First-principles data

Bi2MgTe4 (R-3m), holes / r2SCAN + spin-orbit coupling (remark: The undoped crystal's own electrons and holes change the coefficient by 10 μV/K or more up to 10¹⁹ per cm³ at 600 K and up to 10²⁰ at 900 K, and the second set's often at heavier doping and lower temperature too. Those values, of which some even have their sign reversed, hang on the gap, and on giving electrons and holes the same relaxation time. r2SCAN usually makes a gap too narrow. HSE06 gives these bands a gap of 0.32 eV) / maximum PF/τ at 300 K with a Seebeck coefficient of at least 100 μV/K in magnitude: 3.1 ×10¹⁰ W/(m K² s)
AlPdCa (Pbcm, No. 57) / r²SCAN / resistivity at 300 K with current parallel to a: 48 μΩ cm / ρ_b(300 K): 11 μΩ cm / electrical resistivity along the c axis at 300 K: 22 μΩ cm
AlGaMgO4 (P4122, No. 91), 600 K / r²SCAN / cubic force at classical thermal amplitudes (% of harmonic): 19 / four-phonon share of heat-carrying phonon scattering in per cent: 4 / percentage contribution of tunneling to thermal conductivity: 8
Sc2Ba3F12 (P4/mbm, No. 127), p-type carriers / HSE06 + spin-orbit coupling (remark: The holes are so heavy that they may hop rather than move in bands, which the calculation assumes) / thermopower at 900 K for a doping level of 1e+18 cm⁻³: 849 μV/K / thermopower at 900 K for a doping level of 1e+19 cm⁻³: 651 μV/K / thermopower at 900 K for a doping level of 1e+20 cm⁻³: 453 μV/K / thermopower at 900 K for a doping level of 1e+21 cm⁻³: 258 μV/K